- WIrCoCu in F$\bar{4}$3m, at p = 2 GPa: DFT (PBEsol) volume 12.9 Å³ per atom
- Fe$_7$Pd$_9$ in I4/mmm, (110) in-plane biaxial strain of -0.5%: DFT (PBEsol) (remark: not the ground state) computed band gap 0.00 eV